crystal; symmetry; system; method; result
CdSc2O4; No. 63; -; r²SCAN; r2SCAN high-frequency relative permittivity 4.65
BaAgCuAlSe4; No. 82; -; r²SCAN+rVV10; "maximum local moment m_max 0.24 μ_B; magnetisation μ0M 0.00 T; abs(P(EF)) 0.00 %; energy change from FM to the most stable non-FM ordering -6 meV per magnetic atom"
GdYH2O2; P-4m2; U: 5, valence: 3; r²SCAN+U, with Gd³⁺ and U = 5 eV; "top of the occupied 4f states (r2SCAN+U) -5.3 eV; bottom of the unoccupied 4f states (r2SCAN+U) 6.3 eV"
K4ZnSeS2; No. 2; -; r²SCAN, Reuss's bound at 300 K; BR (300 K, r2SCAN) 17.2 GPa
ordered CuIn1.5Al0.5; No. 129; -; r²SCAN; V/N 19 A^3/atom
Ba2MoO5; No. 33; -; r²SCAN; "mass density 6.04 g/cm³; E_compound − E_competing phases -35 meV/atom; cohesive energy per atom 5.81 eV per atom"
ordered Hg0.75Cd0.25Br2; No. 166; -; r²SCAN+rVV10; calculated electronic band gap 2.1 eV
IrPdPt; P4/nmm; -; r²SCAN+rVV10; "average interband ε2 from 800 to 2500 nm 102.1; mean absorption cross section per unit volume of a small sphere in water at wavelengths from 700 to 1350 nm 1.5 μm² per μm³; mean absorption cross section per unit volume of a small sphere in water at wavelengths from 400 to 700 nm 9.1 μm² per μm³"
LuScPd4SnGe; No. 123; -; r²SCAN; "elastic shear modulus 29.4 GPa; Young's modulus 82.2 GPa"
Cd2AsI; I-42d; -; r²SCAN; "mass density 5.20 g/cm³; cohesive energy per atom 1.96 eV per atom"
KCuHfTeSe2; No. 63; -; HSE; "calculated minimum direct band gap 0.56 eV; calculated Eg^SOC 0.44 eV"
ordered CdSb0.5As0.5; No. 29; -; r²SCAN+rVV10; E_compound − E_competing phases 4 meV/atom
Mn3Fe2; No. 213; double counting: fixed, bands: r2scan, kelvin: 600; r²SCAN+DMFT at 600 K with a fixed double counting, paramagnetic, with an assumed rate for phonons; "ρ(T = 600 K) calculated within DMFT 130 μΩ cm; thermoelectric power calculated within DMFT at 600 K -8 μV/K"
Ga6ON5; No. 156; -; r²SCAN, for the best-conducting or the mean polarisation; "threshold energy for interband transitions to give ε″ = 1 (most conductive or averaged polarisation) 0.75 eV; Epl of the lowest plasmon mode (best-conducting or average polarization) 1.06 eV"
ordered Mg0.5Zn0.5O; No. 156; -; r²SCANh; total magnetic moment per atom 0.0 μB per atom
Cs3(P2O2F10)(PF6); No. 2; element: O; the Bethe-Salpeter equation for an X-ray absorption spectrum (on r²SCAN's bands); X-ray absorption cross section at the first maximum of the oxygen K edge from the Bethe–Salpeter equation 5.64 Mb
ordered BeGe0.5Si0.5N2; No. 115; -; HSE; V/N 9 A^3/atom
(211) AuBe2 surface; No. 227; -; r²SCAN; surface energy per unit area 1.6 J m⁻²
Li3Bi2Te; No. 129; -; r²SCAN+rVV10; V/N 26 A^3/atom
Cd17Ge2Te17; Pmm2; -; HSE; calculated electronic band gap 0.9 eV
Ag3Sn3Ge2P6; I-43m; -; r²SCAN+rVV10; calculated electronic band gap 1.1 eV
ordered CdAs0.5P0.5; No. 14; temperature: 300; Boltzmann equation in r²SCAN+rVV10; "lattice thermal conductivity (κxx + κyy + κzz)/3 at 300 K (r2SCAN, BTE) 1.31 W m⁻¹ K⁻¹; r2SCAN BTE phonon thermal conductivity κph in the direction of poorest heat conduction at 300 K 1.09 W m⁻¹ K⁻¹; max-to-min anisotropy ratio of the phonon thermal conductivity at 300 K from r²SCAN BTE calculations 1.43; mean relative spectral width of the phonon modes at 300 K from Boltzmann transport theory at the r²SCAN level 2.56 %; Wigner coherence term as a fraction of the total lattice thermal conductivity at 300 K (r2SCAN, Boltzmann transport) 9.78 %"
Tm8SiP6; No. 225; -; r²SCAN; "mass density 7.49 g/cm³; E_compound − E_competing phases 88 meV/atom; N(EF) 0.27 per eV per atom"
GeSb2O5; No. 36; -; HSE; calculated minimum direct band gap 3.62 eV